Calculations on Mn<sub>2</sub>O<sub>8</sub>PbSn (Cmmm) with r2SCAN+U yield a conduction-band density-of-states effective mass of 0.40 mₑ, an effective density of states at the conduction band edge at 300 K of 6.4e+18 cm⁻³, a gap to the next-higher conduction band in the same spin channel of 0.60 eV, a m<sub>h</sub> of 1.9 mₑ, a density of states effective mass of holes of 1.8 mₑ and a N<sub>V</sub> (300 K) of 6.3e+19 cm⁻³.

With r2SCAN, we obtain for Ga<sub>4</sub>RuSc<sub>5</sub> (P4/mmm) a partial DOS of Sc 3d states at E<sub>F</sub> per eV and Sc atom of 0.53, a partial DOS of Ru 4d states at E<sub>F</sub> per eV and Ru atom of 0.14, a partial DOS of Ga 4s states at E<sub>F</sub> per eV and Ga atom of 0.027 and a partial DOS of Ga 4p states at E<sub>F</sub> per eV and Ga atom of 0.19.

Calculations on F<sub>4</sub>Hf (P2<sub>1</sub>/c) with r2SCAN yield a ratio of bulk to shear moduli (K/G) of 2.37, a speed of sound (longitudinal) of 4.91 km s⁻¹, a shear-wave speed c<sub>s</sub> of 2.55 km s⁻¹, an average elastic wave velocity v<sub>m</sub> of 2.86 km s⁻¹, a Debye temp. of 374 K and a κ<sub>ph</sub>,min of 1.1 W/(m K).

Calculations on Ag<sub>8</sub>Se<sub>6</sub>Si argyrodite (Pmn2<sub>1</sub>) with r2SCAN yield a volume of 22.1 Å3/atom.

With r2SCAN, we obtain for SbSnV (Fmmm) a formation energy of -0.12 eV per atom.

Calculations on Zr2AuZn2 (P4/mbm) with r2SCAN yield an average Bader volume per Zr atom of 15.6 Å^3, an average Bader volume per Au atom of 25.8 Å^3 and an average Bader volume per Zn atom of 16.6 Å^3.

Calculations on BiCrHfO<sub>6</sub> (P4<sub>2</sub>nm) with r2SCAN+U yield a Bader partial charge averaged over Bi sites of 2.63 e, a Bader partial charge averaged over Cr sites of 1.95 e, a Bader partial charge averaged over Hf sites of 2.75 e and a Bader partial charge averaged over O sites of -1.22 e.

Calculations on AuCaF<sub>4</sub> (I4/mcm) with r2SCAN yield a conduction-band density-of-states effective mass of 31 mₑ, an effective density of states at the conduction band edge at 300 K of 4.4e+21 cm⁻³, a gap to the next-higher conduction band in the same spin channel of 0.00 eV, a density of states effective mass of holes of 27 mₑ, a N<sub>V</sub> (300 K) of 3.5e+21 cm⁻³ and a separation of the two highest valence bands in the VBM spin channel of 0.00 eV.

Calculations on CdBiSb (C2/m) with r2SCAN+rVV10 yield a Fermi-level density of states g(E<sub>F</sub>) in the presence of SOC of 0.40 per eV per atom.

With r2SCAN, we obtain for YPd4Ge2 (P42/mnm) a volume-specific absorption cross-section σ<sub>abs</sub>/V of a small sphere in H₂O (400–700 nm) of 22 μm²/μm³ and a volume-specific absorption cross-section σ<sub>abs</sub>/V of a small sphere in H₂O (700–1350 nm) of 4.9 μm²/μm³.

With r2SCAN, we obtain for Y4RhIr2 (R-3m) a Fermi-level density of states g(E<sub>F</sub>) in the presence of SOC of 0.44 per eV per atom and an E<sub>coh</sub> (SOC) of 5.76 eV per atom.

With r2SCAN, we obtain for AlGdNi (P-62m) a real permittivity ε′ at 633 nm of -0.49 and an ε″(633 nm) of 22.